| Compound | Space group | Theory | Result |
|---|---|---|---|
| orthorhombic NbVCo | No. 74 | DFT (r2SCAN) | quadrupole coupling size (V) 1.00 MHz; highest NQR line (V) 0.196 MHz; field gradient Vzz (Co) -1.48 ×10²¹ V/m²; field gradient's asymmetry (Co) 0.60; quadrupole coupling size (Co) 15.0 MHz; highest NQR line (Co) 3.10 MHz |
| monoclinic C9H6BrClS | No. 14 | r²SCAN+rVV10 | quadrupole coupling size (Br) 525 MHz; highest NQR line (Br) 263 MHz; field gradient Vzz (Cl) 34.6 ×10²¹ V/m²; field gradient's asymmetry (Cl) 0.10; quadrupole coupling size (Cl) 68.3 MHz; highest NQR line (Cl) 34.2 MHz |
| trigonal TlFeNpO6 | No. 163 | r²SCAN+U | quadrupole coupling size (O) 4.08 MHz; highest NQR line (O) 1.09 MHz |
| tetragonal Hg-1201 | No. 123 | r²SCAN+U | quadrupole coupling size (Cu) 30.0 MHz; highest NQR line (Cu) 15.0 MHz |